Calculated properties

Q: What does PBEsol give for Ag3In2GaSe6 [C2/m]?
A: The atomic volume is 21.0 Å^3/atom.

Task: estimate the OFR2 result for ordered CdTe0.75Se0.25 [Cm].
Answer: atomic volume 32.6 Å^3/atom

Q: What does HSE06 give for Co5Zr4Sc [P4/mmm]?
A: The near-Fermi-level density of states (DOS, window half-width ≈ 0.2 eV) is 0.344 states/eV per atom, the spin polarization around the Fermi energy is 53.30 % and the maximum atom-resolved spin moment is 1.717 Bohr magnetons.

Task: estimate the r2SCAN result for a thin (11-20)-oriented layer of GdB2 (roughly 8 Å in thickness, outermost Gd sites occupied by Hf).
Answer: electron work function 4.17 eV